intermetallic YScPt2 [Fm-3m, cubic] by PBEsol => near-Fermi-level density of states (DOS, window half-width ≈ 0.2 eV) 0.614 states/eV per atom, mean Fermi velocity ⟨vF⟩ 6.746 10⁵ m/s, shear modulus (VRH average) 25.79 GPa, E_Hill 72.71 GPa, single-crystal elastic constant C11 181.1 GPa, single-crystal elastic constant C12 110.8 GPa
intermetallic Pt3Ni4 [R-3m, rhombohedral] by r2SCAN => lattice parameter a 2.660 Å, c-axis length 44.72 Å, mass per unit volume 14.91 g/cm³, average nearest-neighbor distance 2.528 Å, shortest interatomic distance d_min 2.458 Å
CaTlSbCl6 [P312], (11-20) surface, 3.5 Å film by HSE06 => average nearest-neighbor distance 2.579 Å, distance between the top and bottom atomic planes of the slab 3.193 Å, shortest interatomic distance d_min 2.419 Å
intermetallic Sc2Cu2Bi [P4/mbm, tetragonal], (101) facet, 8.4 Å thick film by MACE-MPA-0 (machine-learned potential) => γ_surf 1.0 J/m²
intermetallic Mg2PdZn5 [I4/mmm, tetragonal], manganese atom occupying a magnesium lattice site (Mn_Mg), site fraction 1/8 by r2SCAN+rVV10 => near-Fermi-level density of states (DOS, window half-width ≈ 0.4 eV) 0.305 states/eV per atom, spin polarisation near the Fermi level -11.49 %, largest local spin magnetic moment μ_spin 3.825 Bohr magnetons
AuCuRb2Cl2Br4 [I4/mmm, tetragonal], selenium atom occupying a bromine lattice site (Se_Br), site fraction 1/12 by PBEsol => total spin magnetic moment of the cell 1 Bohr magnetons, largest local spin magnetic moment μ_spin 0.412 Bohr magnetons
BiSrAsO5 [P-1, triclinic], neutral vacancy on the strontium sublattice (V_Sr), calculated in a cell of 32 atoms by LDA => calculated width of the largest electronic gap close to EF 3.176 eV, calculated HOMO-LUMO energy gap ΔEHL 0.000 eV
intermetallic Fe2PdNi6, (001)-oriented film, thickness: approx. 7 Å, indexing: ordered cell by HSE06 (remark: doubtful: the cells may be in different spin or electronic states, so their differences needn't come from the stated change) => magnetic moment 1.3 μ_B/atom